Calculated properties

We ran PBE on Pr2MoN2O2 (P-6m2) (at 2.5 GPa) and found that its net magnetic moment μ is 0.68 μB per atom.
We ran r2SCAN on LaCeBr6 (P-6) and found that its net magnetic moment μ is 0.12 μB per atom.
We ran PBEsol on Hf3ScTi4Si8 (Pm) and found that its formation energy per atom is -0.86 eV per atom.
We ran PBEsol on AuIn4 (Ccce) and found that its density of states within about 0.2 eV of the Fermi energy is 0.380 states/eV per atom.